DFT-HSE06 run on interstitial H in amorphous InGaZnO4, mean over 5 sites with 1 In + 1 Ga around the site (remark: a learned potential made the glass; probably too shallow; leaves out levels buried in the valence band) finished: occupied Kohn–Sham level of H with respect to the conduction-band bottom at charge -1 = -2.19 eV